Simulation summary

[LDA] LiBaBi [No. 194]: elastic constant C13 = 21.52 GPa, elastic constant C33 = 43.55 GPa, elastic constant C44 = 28.34 GPa, Poisson's ratio (Hill average) = 0.199, longitudinal speed of sound in a polycrystal = 3.245 km/s, transverse speed of sound in a polycrystal = 1.989 km/s